1. AgIn₂PSe₂ in #119: DFT-r2SCAN electron effective mass m* 0.05 mₑ
2. MgHg₂Se₂S in #1: DFT (LDA) (remark: doubtful: the gap is so narrow that the bands may be inverted) electron effective mass m* 0.03 mₑ
3. InGaSe₃ in #36, atomically thin sheet, 2 layers: r2SCAN+rVV10 electron effective mass m* 0.19 mₑ
4. YAgTeSe in #10: DFT-PBEsol (remark: doubtful: the gap is so narrow that the bands may be inverted) electron effective mass m* 0.23 mₑ
5. Mo5S3Se7 in Cm, sheet, 1 layer: HSE06+D3(BJ) electron effective mass m* 0.43 mₑ
6. InGa₄AlAs₆ in #143: DFT-r2SCAN electron effective mass m* 0.06 mₑ
7. CsTlO₂ in #12: rMS-RPBEl electron effective mass m* 0.31 mₑ
8. K₂NaNbO₄ in #82: DFT-r2SCAN electron effective mass m* 0.64 mₑ
9. W3MoS8 in Pm, sheet, 2 layers: r2SCAN+D3(BJ) electron effective mass m* 0.36 mₑ
10. BiS₂ in #12: rev-vdW-DF2 electron effective mass m* 0.37 mₑ
11. Fr₂NiHF₃ in #42: DFT-r2SCAN electron effective mass m* 2.36 mₑ
12. ordered Mg₀.₂₅Cd₀.₆₂₅Hg₀.₁₂₅S in #42: vdW-DF2 electron effective mass m* 0.13 mₑ
13. ordered Cd₀.₇₅Hg₀.₂₅Se₀.₅S₀.₅ in #38: DFT-PBEsol (remark: doubtful: the gap is so narrow that the bands may be inverted) electron effective mass m* 0.03 mₑ
14. Mg₂HgSe₃ in #9: DFT-HSE06 electron effective mass m* 0.18 mₑ
15. ordered In₀.₅Ga₀.₅S in #15: HISS electron effective mass m* 0.27 mₑ
16. MgSnSi₂O₆ in #146, atomically thin sheet, 3 layers: HSE06+D3 electron effective mass m* 1.04 mₑ
17. Zr2Pt2GaBi in I-42d: DFT-HSE06 electron effective mass m* 0.73 mₑ
18. K₂AgBr₅ in #107: DFT-HSE06 electron effective mass m* 0.40 mₑ
19. K2Cd2SSe2 in C2/m: DFT-r2SCAN electron effective mass m* 0.23 mₑ
20. Fr₄NaAg₃S₄ in #12: DFT-r2SCAN electron effective mass m* 0.52 mₑ
21. Li2B2Se3S in C2: DFT-HSE06 electron effective mass m* 0.39 mₑ
22. Rb2AuCl in R-3m: DFT-r2SCAN electron effective mass m* 0.45 mₑ
23. Cs₃AlGa₂Bi₃H₃ in #146: HISS+SOC (remark: doubtful: the gap is so narrow that the bands may be inverted) electron effective mass m* 0.03 mₑ
24. Al2GeS in I-42d: DFT (LDA) electron effective mass m* 0.32 mₑ
25. ordered Mg₀.₅Zn₀.₅GaAlO₄ in #44: AK13 electron effective mass m* 0.38 mₑ
26. Sc2GaAlO6 in R-3: DFT-HSE06 (remark: doubtful) electron effective mass m* 1.77 mₑ
27. ordered CsCu₃STe₀.₅Se₀.₅ in #8: DFT-r2SCAN electron effective mass m* 0.51 mₑ
28. Zn2Cd3HgS4Se2 in P1: DFT-r2SCAN electron effective mass m* 0.12 mₑ
29. weberite Na₂NiCrF₇: DFT-PBEsol electron effective mass m* 2.42 mₑ
30. MgZnSe2 in Pmc21: DFT-PBEsol electron effective mass m* 0.14 mₑ
31. ordered CsRhSe₁.₅S₀.₅ in #8: DFT-PBEsol (remark: doubtful) electron effective mass m* 0.30 mₑ
32. chalcopyrite BeGeAs₂: DFT-HSE06 electron effective mass m* 0.31 mₑ